Computed values

Compound & Case & Theory & Remark & Reaction energy (from the separated reactants to the adsorbed products) [eV] \\
\hline
H/Ru(0001) (θ = 1 ML, fcc hollows) & reaction Ru(EtCp)2 → Ru(EtCp)* + EtCp* (Ru(EtCp)2 = bis(ethylcyclopentadienyl)ruthenium), 1.01 nm² periodic slab model & r2SCAN+rVV10 & not checked against measurements & -0.07 \\